Simulation summary

SevenNet-l3i5 (machine-learned potential) predicts that InAl<sub>4</sub>P<sub>3</sub>As<sub>2</sub> [Imm2, #44] (-1.2% (001) biaxial strain) has a wavenumber of the lowest-lying optical phonon at the Brillouin zone centre (negative if imaginary) of 64.95 cm^-1.